Formula	Space group	System	Theory	Remark	Result
Ag$_3$VSe$_3$S	R3m	substitutional F impurity at the S site	r²SCAN+rVV10 with HSE06 band edges	-	number of singly occupied orbitals in the +1 charge state 0.00; number of singly occupied orbitals in the 0 charge state 1; number of singly occupied orbitals in the -1 charge state 0.00
beta-gallium sesquioxide	-	substitutional Na impurity at the Ga site, Wyckoff 4i, at 0.34 0 0.19 in direct coordinates	r²SCAN with HSE06 band edges	further charges may be stable	number of singly occupied orbitals in the -1 charge state 1; number of singly occupied orbitals in the -2 charge state 0.00